Simulation summary

We ran r²SCAN+rVV10 on a surface Ru atom (bonded to 3 H and 9 Ru, and to Ga of the adsorbate; 0.1 Å above the adsorbate-free surface's top heavy atom) beside intact adsorbed GaCl3 on H-covered Ru(0001) (θ = 1 ML, fcc sites) (coverage 0.99 per nm²) and found that its length of the Ru–H bond is 1.77 Å, its length of the shortest ruthenium–ruthenium bond is 2.69 Å, its longest Ru-Ru bond distance is 2.72 Å and its substrate–adsorbate bond distance d(Ru–Ga) is 2.74 Å.